Within r2SCAN shifted to the HSE06 gap, triclinic KTi2H2F11 [P-1] is found to have a principal refractive index at 589 nm (36° from a) of 1.49, a refractive index at 589 nm in a direction 32° from the b axis of 1.50 and a principal refractive index at 589 nm (axis inclined 47° to c) of 1.51.
Within r2SCAN shifted to the HSE06 gap, rhombohedral K6PuO6 [R-3] is found to have a refractive index at 589 nm (E ⊥ c) of 1.81 and a refractive index n_c at 589 nm of 1.80.
Within r2SCAN+rVV10 shifted to the HSE06 gap, BiSb3Te6 [R-3m] is found to have a refractive index at 589 nm (E ⊥ c) of 5.36 and a refractive index n_c at 589 nm of 7.38.
Within r2SCAN+U shifted to the HSE06 gap, rhombohedral MgCr3(SO4)6 [R3] is found to have a refractive index at 589 nm (E ⊥ c) of 2.03 and a refractive index n_c at 589 nm of 1.34.